Simulation summary

At the r2SCAN level, the tantalum gallium silicide Ta3Ga2Si4 [Fddd] shows a density of 9.80 g/cm³, an energy above competing phases of 37 meV/atom, a cohesive energy of 5.73 eV/atom and a states at Fermi level of 0.17 per eV per atom. At the r2SCAN level, the titanium oxide TiO [F-43m] shows a magnetic moment of 0.12 μB per atom. At the RPBE level, the (001) Ge1 Se1 Ti2 surface [Pmma] shows an adsorption energy of H by RPBE of -0.41 eV. At the r2SCAN level, Au11 C16 Pt1 Ta3 Ti17 [P-3m1] shows a calculated band gap of 0.00 eV. At the r2SCAN level, a (012) slab of magnesium indium arsenide MgInAs [P21/m] shows an ionization energy of 4.14 eV. At the r2SCAN level, a (010) slab of vanadium selenide V2Se9 [C2/c] (remark: on (010), next to Se) shows a barrier to splitting gaseous H2 in r2SCAN of 1.28 eV, an energy of H2's fragments side by side in r2SCAN of 0.83 eV and a transition-state energy for splitting H2 in r2SCAN of 1.28 eV. According to r2SCAN, Cu11Au7Si2 [Cm] has a magnetic moment of 0.00 μB per atom. According to r2SCAN, the neutral Va_N defect in titanium molybdenum nitride Ti12Mo4N15 [P4/mmm] has a change of the net moment by a vacancy of 0.00 μB. At the r2SCAN level, CsSc4FeOsTe2 [P4/mmm] shows a shear modulus of 24 GPa and a Young's modulus of 59 GPa. According to r2SCAN, the platinum niobium nitride Pt2Nb7N6 [R3m] has a volume of 11.9 Å³ per atom. According to r2SCAN+rVV10, Ba2AlSbTe2 [Pnma] has a density of 5.23 g/cm³, an energy above competing phases of 91 meV/atom and a cohesive energy of 4.06 eV/atom. According to r2SCAN, Co2Cr3O12 [R-3] has a magnetic moment of 0.00 μB per atom. According to r2SCAN+rVV10, the calcium rhenium oxide CaRe2O8 [P-3m1] has a formation energy of -2.16 eV per atom. According to HSE06, BaCdO2 [P3221] has a calculated band gap of 2.98 eV. According to r2SCAN, the (001) Ag1 F2 H1 surface [P4/mbm] has a surface energy of 0.27 J/m². At the r2SCAN level, the copper magnesium indium telluride CuMg2InTe4 [I-42m] shows a shear modulus of 17 GPa and a Young's modulus of 44 GPa.